YAl in Cmcm, site-exchange disorder, degree of long-range order η = 0.75, 1 for perfect order, 0 for a random alloy
functional: DFT (PBEsol)
remark: even the perfect host changes shape in PBEsol, so it may not keep this structure; the lattice partly rebuilt itself on relaxing; a cell changed shape, which a film might not allow
typical nearest-neighbor distance d(Al–Al): 2.68 Å
typical nearest-neighbor distance from Al to Y: 3.01 Å
typical nearest-neighbor distance d(Y–Y): 3.34 Å